DFT results

We ran r2SCAN+rVV10 on a free-standing (111) slab of polar orthorhombic (Pca21) HfO₂ with 5 cation layers (polar axis: c, surface substitution: O by NH, 2 per face, cell area: 45 Å²) (remark: not checked against measurements) and found that its mean bond length of N bound to 4 cations (inside the film) is 2.12 Å and its mean Bader charge of N bound to 4 cations (inside the film) is -1.68 e.